crystal; symmetry; method; result
BaMnRuO6; P312, #149; r²SCAN+U; "conduction-band density-of-states effective mass 1.9 m_e; effective density of states for electrons at T = 300 K 6.4e+19 cm^-3; CB1–CB2 separation within the CBM spin channel 2.63 eV; exchange splitting between the conduction band minima of the two spin channels 0.61 eV; effective mass (holes) 1.0 m_e; hole DOS effective mass 1.2 m_e"
Ag4Hg3Sn2Se9; P1, #1; r²SCAN+rVV10; incompressibility 35 GPa
Nb8Ge; Fmmm, #69; r2SCAN meta-GGA; "reflectance at a wavelength of 450 nm 53 %; reflectance at a wavelength of 550 nm 58 %; reflectance at a wavelength of 633 nm 64 %; reflectance at a wavelength of 650 nm 65 %"
La3NiPt2ZnSn2; Amm2, #38; r2SCAN meta-GGA; "stiffness matrix element C11 146 GPa; stiffness matrix element C12 74.5 GPa; stiffness matrix element C13 78.8 GPa; stiffness matrix element C22 132 GPa; stiffness matrix element C23 55.9 GPa; stiffness matrix element C33 125 GPa"
CaYPd6; P4/mmm, #123; r2SCAN meta-GGA; incompressibility 120 GPa
SrMg2Ti2O7; Imm2, #44; r²SCAN shifted to the HSE06 gap; "refractive index along the a axis at 589 nm 2.16; refractive index nb at 589 nm 2.08; refractive index along the c axis at 589 nm 2.11"
cubic antiperovskite Ca3SnO; -; GW (G0W0@HSE06); "calculated min. direct gap 0.71 eV; renormalisation factor Z at the valence-band maximum 0.74; spectral weight of the quasiparticle peak at the CBM 0.74"
ordered RbI0.2Cl0.8; C2/m, #12; r²SCAN+rVV10; E(VB) − E(VB−1) 0.29 eV
LaAuGa3; I-4m2; r2SCAN meta-GGA; cell volume per atom 20.3 Å3/atom
CaYFe2O6; Pmn21, #31; r2SCAN meta-GGA; mean local plus induced spin moment per Fe atom 4.28 μB
La5ScMg2; I4/mmm, #139; r2SCAN meta-GGA; largest spin magnetic moment in an atom-centered sphere 0.20 μB
Zn2(HPO3)2·5H2O; P-1, #2; HSE06 hybrid DFT; "calculated min. direct gap 7.11 eV; calculated SOC-corrected band gap 7.07 eV"
Ba2Ag4InSn3; P-4m2, #115; r2SCAN meta-GGA; formation enthalpy -0.41 eV per atom
BiTeO4; C2/c, #15; r2SCAN meta-GGA; "Bi 6s projected DOS at the Fermi level (states/eV per Bi atom) 0.004; Bi 6p projected DOS at the Fermi level (states/eV per Bi atom) 0.075; Te 5s projected DOS at the Fermi level (states/eV per Te atom) 0.25; Te 5p projected DOS at the Fermi level (states/eV per Te atom) 0.052; O 2p projected DOS at the Fermi level (states/eV per O atom) 0.11"
PbBi2Te2Se2; R-3m; r²SCAN+rVV10 shifted to the HSE06 gap; "long-wavelength refractive index 4.36; optical dielectric constant 19.1; refractive index at a wavelength of 589 nm 6.34; zero-frequency electronic birefringence Δn(0) 0.178; optical birefringence at 589 nm 1.072; direct optical absorption onset E_onset at 1 μm⁻¹ 1.19 eV"
C17H10BrNO3; P-1, #2; r²SCAN+rVV10; "mean atoms-in-molecules (AIM) charge on C 0.23 e; mean atoms-in-molecules (AIM) charge on H 0.08 e; mean atoms-in-molecules (AIM) charge on O -1.14 e; mean atoms-in-molecules (AIM) charge on N -1.28 e; mean atoms-in-molecules (AIM) charge on Br -0.08 e"